Computed values

AgAl4 (space group C2/m), (100) surface, 8.2 Å film; LDA; density of states within about 0.2 eV of the Fermi level: 0.316 states/eV per atom